{"formula": "tetragonal PbSn3Si2", "sg": "I-4m2", "xc": "SOGGA", "volume per atom [A^3/atom]": 30}
{"formula": "monoclinic Al3LaO6", "sg": "C2/c", "case": "Hf substituting for La (HfLa), 1 in 4", "xc": "vdW-DF-cx", "remark": "doubtful: the moment doesn't fit the electron count, so bands are partly filled on this k-mesh", "total spin moment per cell [μ_B]": 0.889, "maximum local spin moment [μ_B]": 0.578}
{"formula": "LaPt2Ge", "sg": "Cmcm", "xc": "r²SCAN+rVV10", "remark": "doubtful: it includes the strain energy of another functional's geometry", "formation energy [eV atom⁻¹]": -1.1}
{"formula": "Ag5Sn", "sg": "R32", "case": "Pb substituting for Sn, 12.5% Pb", "xc": "DFT (r2SCAN)", "mean density of states in a window of roughly ±0.4 eV centred on EF [states/eV per atom]": 0.262}